Computed values

| formula | theory | unit-cell parameter a [Å] | c lattice constant [Å] | lab value |
|---|---|---|---|---|
| rhombohedral indium monoselenide | DFT (r2SCAN) | 4.040 | 26.099 | a = 4 Å (rhombohedral, X-ray diffraction) |